DFT results

According to DFT-HSE06, a Si dangling bond backed by two Si and one Ge near the interface of the HfO2/SiO2 stack on Si0.5Ge0.5(001) strained to Si (Si0.5Ge0.5 side, 0.6 Å from interface 1, i.e. the upper (001) face of Si0.5Ge0.5 meeting SiO2) (remark: one site in one model; this method failed its lab check on Si and SiC) has a vertical trap level above E_V of Si0.5Ge0.5, charge state 0 → -1 of 0.67 eV, a Franck-Condon shift in the final state of the 0 → -1 charge transition of 0.37 eV and a ΔQ (0/-1) of 3.3 amu^½ Å.
At the DFT-HSE06 level, a near-interface Ge dangling bond with two Si and one Ge back-bonds at SiO2 on strain-relaxed Si0.5Ge0.5(001) (0.5 Å from interface 2 on the Si0.5Ge0.5 side) (remark: one site in one model; one charge is only metastable; this method failed its lab check on Si and SiC) shows a vertical trap level above E_V of Si0.5Ge0.5, charge state +1 → 0 of 0.30 eV, a Franck-Condon shift in the final state of the +1 → 0 charge transition of 0.78 eV and a ΔQ (+1/0) of 4.8 amu^½ Å.